DFT results

crystal; symmetry; functional; result
Hf₂RhGa₃; Cm; DFT-r2SCAN; "number of electrons in occupied 4p states per Ga atom 2.3; band center ε_4p − E_F of occupied Ga states -3.54 eV"
PbInCrCl₆; P312; r2SCAN+U+rVV10; "number of electrons in occupied 3d states per Cr atom 4.5; mean energy of the filled chromium 3d states measured from the valence band edge -3.01 eV; number of electrons in occupied 3p states per Cl atom 5.4; mean energy of the filled chlorine 3p states measured from the valence band edge -2.86 eV"